Q: What does r²SCAN+U give for orthorhombic F₂MnO₃W (Cmcm)?
A: The V/N is 13.3 Å3/atom.

Task: estimate the r²SCAN+U result for Ni$_2$P$_5$O$_{16}$ (P2/c).
Answer: saturation magnetisation μ_0M_s 0.040 T and spin polarization of the density of states at the Fermi level 100 %